formula & space group & system & theory & remark & result & expt. \\
\hline
rhodium dioxide & P42/mnm, No. 136 & +2.25% uniaxial strain along [110], other dimensions held & PBEsol & - & electronic DOS in a window of about ±0.2 eV centered on the Fermi energy 0.619 states/eV per atom; strain energy per atom 7.028 meV/atom; uniaxial stress (tension positive) 9.965 GPa & - \\
W4N3 & I4/mmm, No. 139 & at 4 GPa & r2SCAN & - & electronic DOS in a window of about ±0.2 eV centered on the Fermi energy 0.688 states/eV per atom & - \\
TaAsCl & - & 2D sheet, +3.2% uniaxial strain along a shortest lattice vector, other dimensions held & PBE & - & electronic DOS in a window of about ±0.2 eV centered on the Fermi energy 0.672 states/eV per atom; in-plane uniaxial stress (+ tensile, − compressive) 0.897 N/m & - \\
dhcp aluminum & - & started as P63/mmc & PBE & - & electronic DOS in a window of about ±0.2 eV centered on the Fermi energy 0.404 states/eV per atom; Fermi-surface average of v_F 13.04 10⁵ m/s; G_H 31.19 GPa; Young's modulus (Voigt–Reuss–Hill average) 82.43 GPa; second-order elastic constant C11 126.5 GPa; second-order elastic constant C12 55.14 GPa & Al (Fm-3m): shear modulus = 26 GPa (bulk), Young's modulus = 70 GPa (bulk) \\
vacancy-ordered double perovskite cesium hexachlorotungstate(IV) & - & - & PBE & - & electronic DOS in a window of about ±0.2 eV centered on the Fermi energy 1.471 states/eV per atom; G_H 4.66 GPa; Young's modulus (Voigt–Reuss–Hill average) 11.97 GPa; second-order elastic constant C11 14.13 GPa; second-order elastic constant C12 6.83 GPa; second-order elastic constant C44 5.49 GPa & - \\
Pt3NiAl4 & R3 & - & PBE & doubtful & electronic DOS in a window of about ±0.2 eV centered on the Fermi energy 0.185 states/eV per atom & - \\
L12 PtFe3 & Pm-3m & - & PBEsol & - & electronic DOS in a window of about ±0.2 eV centered on the Fermi energy 1.154 states/eV per atom; spin polarization near the Fermi level -35.64 %; G_H 62.14 GPa; Young's modulus (Voigt–Reuss–Hill average) 167.5 GPa; second-order elastic constant C11 220.8 GPa; second-order elastic constant C12 164.9 GPa & - \\
rock-salt niobium carbide & - & - & PBE & - & electronic DOS in a window of about ±0.2 eV centered on the Fermi energy 0.371 states/eV per atom; Fermi-surface average of v_F 8.023 10⁵ m/s; G_H 207.3 GPa; Young's modulus (Voigt–Reuss–Hill average) 505.9 GPa; second-order elastic constant C11 660.3 GPa; second-order elastic constant C12 121.9 GPa & shear modulus = 200 GPa (cubic, 293 K), Young's modulus = 580 GPa, C11 = 620 GPa (rock salt, single crystal), C12 = 200 GPa (rock salt, single crystal) \\